Calculated properties

bare W(110), reaction Ru(tmm)(CO)3 → C7H5O3Ru* + H* (by C-H scission; Ru(tmm)(CO)3 = tricarbonyl(trimethylenemethane)ruthenium) at a full inhibitor layer of butanal (bound by butanal → C4H7O* + ½ H2; 4.0 per nm²), 1.48 nm² cell by r²SCAN+rVV10 (remark: an unconfirmed saddle; the inhibitors move aside, over an unknown barrier) → length of the reacting C–H bond in the transition-state structure 1.62 Å, length of the reacting H–W bond in the transition-state structure 1.77 Å, length of the reacting C–W bond in the transition-state structure 2.19 Å
Cu(111) (clean surface), reaction Hf(NMe2)4 → C8H23HfN4* + H* (by C-H scission; Hf(NMe2)4 = tetrakis(dimethylamido)hafnium) at a full inhibitor layer of pyrrole (bound by pyrrole → C4H4N* + ½ H2; 4.0 per nm²), A = 1.48 nm² per cell by r²SCAN+rVV10 (remark: the inhibitors move aside, over an unknown barrier) → length of the reacting C–H bond in the transition-state structure 1.76 Å, length of the reacting H–Cu bond in the transition-state structure 1.94 Å, length of the reacting C–Cu bond in the transition-state structure 3.29 Å
bare Ru(0001), reaction Ru(dmpd)2 → C14H21Ru* + H* (by C-H scission; Ru(dmpd)2 = bis(2,4-dimethylpentadienyl)ruthenium) at a full inhibitor layer of (dimethylamino)trimethylsilane (bound by SiMe3(NMe2) → SiC5H14N* + ½ H2; 1.9 per nm²), less one molecule per cell,, 1.57 nm² cell by r²SCAN+rVV10 (remark: the inhibitors move aside, over an unknown barrier) → length of the reacting C–H bond in the transition-state structure 1.40 Å, length of the reacting H–Ru bond in the transition-state structure 1.80 Å, length of the reacting C–Ru bond in the transition-state structure 2.15 Å
Mo(110) (clean surface), reaction Ru(EtCp)2 → C14H17Ru* + H* (by C-H scission; Ru(EtCp)2 = bis(ethylcyclopentadienyl)ruthenium) at a full inhibitor layer of (dimethylamino)trimethylsilane (bound by SiMe3(NMe2) → SiC5H14N* + ½ H2; 2.0 per nm²), A = 1.54 nm² per cell by r²SCAN+rVV10 (remark: the inhibitors move aside, over an unknown barrier) → length of the reacting C–H bond in the transition-state structure 1.47 Å, length of the reacting H–Mo bond in the transition-state structure 1.86 Å, length of the reacting C–Mo bond in the transition-state structure 2.34 Å